amorphous HfO2 with 6.7 OH per nm², HfCl4 adsorbed on a full inhibitor layer of HCOOH (bound by HCOOH + OH* → CHO2* + H2O; 6.7 per nm²), 1.19 nm² cell
functional: r2SCAN+rVV10
remark: one patch of a glass that a learned potential made
net Bader charge of the adsorbed molecule: -0.05 e